DFT results

We ran ωB97M-V//r²SCAN+rVV10 on the reaction RuO2(OH)(μ-O)* + H2 → RuHO(OH)2(μ-O)* on methylated amorphous SiO2 (a model of SiOCH), with 2.8 Si-CH3 and 1.4 OH per nm², carrying the product of C-H* + RuO4 → C-(RuO4·H)* (1.45 nm² of surface per supercell) (remark: not checked against measurements; one patch of a glass that a learned potential made; the slab may have a lower form) and found that its transition-state energy relative to the adsorbed state is 1.31 eV, its ΔE‡ relative to the separated reactants is 1.23 eV and its adsorbed-product state energy with respect to the isolated reactants is -1.11 eV.

When the reaction CH3* + H* → CH4(g) (recombinative desorption) at two neighbouring rebonded atoms at a step's foot (Si-CH3 and Si-H) on otherwise H-saturated Si(001)(2×1) containing rebonded SB steps (slab model with a 4.73 nm² lateral cell) is calculated with rev-vdW-DF2//r²SCAN+rVV10 (remark: r2SCAN+rVV10 missed its lab check on barriers; a state with two lone dangling bonds may have a lower, spin-polarized form), the E_act is 2.86 eV and the reverse barrier from the adsorbed products is 0.92 eV.

We ran optB88-vdW//r²SCAN+rVV10 on the reaction MoF6 → MoF5* + F* (opening one of the surface's Si-N bonds) on amorphous Si3N4 with 4.3 NH2 and 4.3 NH per nm² (1.16 nm² cell) (remark: r2SCAN+rVV10 missed its lab check on barriers; its edge-sharing tetrahedra may be unusually reactive; one patch of a glass that a learned potential made; the slab has a lower form) and found that its transition-state energy relative to the adsorbed state is 0.53 eV and its ΔE‡ relative to the separated reactants is -0.60 eV.

When the ligand transfer O* + Hacnac → O-H* + acnac* (acnac = 4-iminopent-2-en-2-olate), which hands acnac to a top Hf atom (originally bonded to 5 O) on adsorbate-free amorphous HfO2 (periodic surface cell, 1.19 nm² in area) is calculated with rev-vdW-DF2//r²SCAN+rVV10 (remark: not checked against measurements; one patch of a glass that a learned potential made), the intrinsic barrier from the adsorbed state is 0.41 eV, the saddle-point energy relative to the separated reactants is -1.79 eV and the energy barrier for the back reaction is 0.00 eV.

When the etch step (*Ge)(*GeH)(*Si)SiH + HF(g) → (*Ge)(*Si)SiHF + *GeH2 (HF breaking the Si-Ge dimer bond) on Si0.5Ge0.5(100)-(2×1) with one H per dimer atom (initial bond lengths at one Si site: Si–H 1.49 Å, Si–Si 2.36 Å, Si–Ge 2.40 and 2.45 Å, cell area 1.22 nm²) is calculated with HSE06-D3(BJ)//r²SCAN+rVV10 (remark: r2SCAN+rVV10 missed its lab check on barriers; one random arrangement of the alloy), the intrinsic barrier from the adsorbed state is 1.55 eV, the saddle-point energy relative to the separated reactants is 1.35 eV, the energy barrier for the back reaction is 2.38 eV and the maximum energy climb along the reaction path, from any state to a later one is 1.55 eV.